Simulation summary

- ZrAuAl (space group #187): DFT (PBEsol) elastic constant C13 96.26 GPa, elastic constant C33 160.5 GPa, elastic constant C44 73.94 GPa, Drude plasma energy (mean over directions) 4.174 eV, Drude plasma energy (in the basal plane) 3.545 eV, Drude plasma energy (along c) 5.208 eV
- In2AlGaN3As (space group #6): PET-OMAD-S (machine-learned potential) highest zone-centre vibration of the computed cell 631.2 cm⁻¹, energy of mixing from In2Al2N3As and In2Ga2N3As in the Pm structure -4.004 meV/atom
- Cs2TlInO4 (space group #10): DFT (PBEsol) mean electronic relative permittivity 5.177, long-wavelength refractive index (mean over directions) 2.275
- CuPt-type InGaAs2: DFT (r2SCAN) lowest optical phonon at the zone centre (negative if imaginary) 52.36 cm⁻¹, mean lattice thermal conductivity at 300 K 19.50 W/(m K), lattice thermal conductivity across the c axis at 300 K 20.27 W/(m K), lattice thermal conductivity along the c axis at 300 K 17.98 W/(m K), mean lattice thermal conductivity at 300 K with a single isotope of each element 19.64 W/(m K) [experiment: In0.5Ga0.5As (alloy, F-43m): thermal conductivity = 0.05 W/(cm K) (polycrystal, lattice part, minimum of the alloy series)]
- LaZn (space group #74): DFT (PBEsol) electron-phonon coupling constant λ 0.887, electrons' mean free path at 300 K 3.026 nm
- TiIrHgAl (space group #216): rVV10 density of states within about 0.2 eV of the Fermi level 0.555 states/eV per atom, mean Fermi velocity 2.506 10⁵ m/s, elastic constant C11 141.7 GPa, elastic constant C12 156.2 GPa, elastic constant C44 38.00 GPa
- NiAlF6 (space group #12), at the lattice parameters of PtAlF6: r²SCAN+rVV10 (remark: without LO-TO splitting) highest zone-center phonon 585 cm-1
- YNi3Au2 (space group #191), at the lattice parameters of YNi3Cu2: DFT (PBEsol) (remark: without LO-TO splitting) highest zone-center phonon 385 cm-1
- NaAuZn2Sn (space group #107), at the lattice parameters of SrAuZn2Sn: DFT (r2SCAN) density of states within about 0.2 eV of the Fermi level 0.361 states/eV per atom
- PbMn2I6 (space group #12): PBEsol+SOC largest spin moment on one atom 4.356 μB, largest orbital moment on one atom, in size 0.027 μB
- Hf2RuZn (space group #225): DFT (r2SCAN) formation energy -0.43 eV/atom
- Al4GaAs5 (space group #44): DFT (PBEsol) (remark: doubtful) electron effective mass 0.32 m_e
- Cd2Al2Se3Te2 (space group P-3m1), on the lattice of Mg2Al2Se3Te2: HSE06+D3 computed band gap 1.70 eV
- Be2Zn3Se5 (space group R3m): DFT (r2SCAN) volume 20.5 Å³/atom
- ScNbO4 (space group C2/m): DFT (r2SCAN) hole mass (harmonic mean over directions) 5.795 m_e, shear modulus (Hill average) 54.28 GPa, Young's modulus (Hill average) 146.8 GPa, energy relative to the P2/c structure 22.79 meV/atom, Poisson's ratio (Hill average) 0.353
- HgAg2SiS4 (space group I-42m): vdW-DF-C09 volume 22.2 Å³/atom
- La3CuO6 (space group #10): MS-PBEl formation energy -2.73 eV/atom
- BeAlSiPN2 (space group #9): DFT (r2SCAN) static dielectric constant 11.0
- MgPb2Sn3Te6 (space group #12): hybrid DFT (HSE06) (remark: doubtful: it includes the strain energy of another functional's geometry) formation energy -0.43 eV/atom
- BaAgZn2 (space group #160): DFT (r2SCAN) density of states within about 0.2 eV of the Fermi level 0.548 states/eV per atom, mean Fermi velocity 5.742 10⁵ m/s, Drude plasma energy (mean over directions) 5.033 eV, Drude plasma energy (in the basal plane) 5.886 eV, Drude plasma energy (along c) 2.588 eV, resistivity times mean free path, ρλ (mean over directions) 15.43 10⁻¹⁶ Ω m²
- NbTi2InB (space group P4/mmm): DFT (r2SCAN) resistivity at 300 K 83.3 μΩ cm
- GeF3 (space group #225): WC volume 16.1 Å³/atom
- carbon disulfide (space group #64), at a pressure of 1.5 GPa: rev-vdW-DF2 volume 21.8 Å³/atom
- CuSn (space group P6/mmm): SOGGA computed band gap 0.00 eV
- In2BNSb2 (space group #8): DFT (PBEsol) density of states within about 0.2 eV of the Fermi level 0.224 states/eV per atom
- MgCdZn3Te5 (space group #160): hybrid DFT (HSE06) computed band gap 2.00 eV
- HfSnS3Se (space group #6): r²SCAN+D3(BJ) (remark: without LO-TO splitting) highest zone-center phonon 327 cm-1
- Cd4Hg2Se2TeS3 (space group #5), at a pressure of 4 GPa: PET-MAD-S 1.6 (machine-learned potential) (remark: without LO-TO splitting) highest zone-center phonon 297 cm-1
- IrRh2Zn (space group I4/mmm): DFT-LDA density of states within about 0.2 eV of the Fermi level 0.748 states/eV per atom, mean Fermi velocity 3.551 10⁵ m/s
- WNi3 (space group #223): WC computed band gap 0.00 eV
- aluminum niobate (space group #109): HSE12s electron effective mass 1.68 m_e
- HfTi2AlB (space group #123): DFT (PBEsol) formation energy -0.38 eV/atom